Crystal; Symmetry; Case; Method; Work function Φ [eV]
YHfPt4Ga2; P-6m2; (11-20) surface, 10.7 Å film; HSE06; 4.2
TiPt intermetallic; -; (110) thin film, about 8 Å thick, with Au for the outermost Pt; r2SCAN; 4.3